According to DFT-PBE, a 2D sheet of GeS (on the lattice of GeSe) has a calculated minimum direct energy gap of 1.896 eV.